First-principles data

Calculations on a shorted thin-film capacitor of wurtzite-structured AlN(0001) with Ti-terminated TiN(111) as top and bottom electrodes (8 cation planes thick, rock-salt TiN strained to fit the film, abrupt single-domain model, with 2/3 N added for each outermost cation at its top interface, polarized toward the top interface, planes counted from the interface that the polarization points away from) with r2SCAN+rVV10 (remark: not checked against measurements) yield a Bader charge averaged over the cations in cation plane 7 of 2.40 e and a Bader charge averaged over the cations in cation plane 8 of 2.14 e.
Calculations on cobalt metal (space group Fm-3m, cubic) (pure shear stress on the (111) plane in the [11-2] direction) with PBEsol (remark: past the first instability in PBEsol) yield a total magnetic moment per 1-atom cell at 10.5% shear strain of 1.62 μB, a total magnetic moment per 1-atom cell at 12.2% shear strain of 1.63 μB, a total magnetic moment per 1-atom cell at 14% shear strain of 1.64 μB, a total magnetic moment per 1-atom cell at 15.7% shear strain of 1.64 μB, a total magnetic moment per 1-atom cell at 17.5% shear strain of 1.64 μB and a total magnetic moment per 1-atom cell at 21% shear strain of 1.65 μB.
With RPBE at r2SCAN's lattice, we obtain for interstitial carbon in wurtzite aluminium nitride (Cs-symmetric defect, net charge +1) a carbon–nitrogen bond distance in the defect center of 1.250 Å.
With rev-vdW-DF2, we obtain for Sc_Si in NbSi2(10-12) (Si termination, depth 0.4 Å) a Sc height above the topmost atoms of the clean surface of 0.11 Å, a Sc off-centering distance of 0.52 Å, a r(Sc–nearest Si) of 2.77 Å, a r(Sc–nearest Nb) of 2.86 Å, an atoms-in-molecules (AIM) charge of scandium of 1.11 e and a Δr_max (host atoms) of 0.13 Å.